Simulation summary

Task: estimate the r2SCAN result for Lu4Hf3O12(1 1 2) (P-1, triclinic).
Answer: specific surface energy 1.03 J m⁻²

Task: estimate the r2SCAN result for Co2ZnGe(1 1 0) (Fm-3m, cubic).
Answer: specific surface energy 1.49 J m⁻²

Q: What does r2SCAN give for Ga2Si2O7(1 1 -1) (C2/c, monoclinic)?
A: The specific surface energy is 0.88 J m⁻².

Q: What does r2SCAN give for spinel CdCr2S4(3 1 1) (remark: may be polar)?
A: The specific surface energy is 0.88 J m⁻².

Task: estimate the r2SCAN result for Ba2ScOsO6(1 0 0) (Fm-3m, cubic) (remark: may be polar).
Answer: specific surface energy 1.29 J m⁻²

Task: estimate the r2SCAN result for La3SnSi(2 0 1) (Cmmm, orthorhombic).
Answer: specific surface energy 0.92 J m⁻²

Task: estimate the r2SCAN result for Ta2V3B6(0 1 0) (Cmmm, orthorhombic).
Answer: specific surface energy 3.85 J m⁻²

Q: What does r2SCAN give for the (110) surface of V4Zn (I4/mmm)?
A: The specific surface energy is 2.19 J m⁻².

Q: What does r2SCAN give for LaTi2Ir2(1 0 4) (I4/mmm, tetragonal)?
A: The specific surface energy is 1.70 J m⁻².

Task: estimate the r2SCAN result for NiAl3(0 1 1) (Pnma, orthorhombic) (ISPIN = 1).
Answer: specific surface energy 1.39 J m⁻²

Q: What does r2SCAN+rVV10 give for HgCdSeS(01-15) (R3m, rhombohedral) (remark: may be polar)?
A: The specific surface energy is 0.54 J m⁻².

Task: estimate the r2SCAN result for ω-Zr(21-31) (P6/mmm, hexagonal).
Answer: specific surface energy 1.95 J m⁻²
As measured, Zr (α (hcp), P63/mmc) has a mean surface energy of 1.9 J/m².

Task: estimate the r2SCAN result for SrAlH5(1 0 1) (Pbcm, orthorhombic).
Answer: specific surface energy 0.37 J m⁻²

Task: estimate the r2SCAN result for RbAlP(0 0 1) (C2/m, monoclinic).
Answer: specific surface energy 0.18 J m⁻²

Task: estimate the r2SCAN result for Cs2SiS3(0 0 1) (C2/m, monoclinic).
Answer: specific surface energy 0.18 J m⁻²

Task: estimate the r2SCAN result for SmNpO4(0 2 1) (Fddd, orthorhombic).
Answer: specific surface energy 0.72 J m⁻²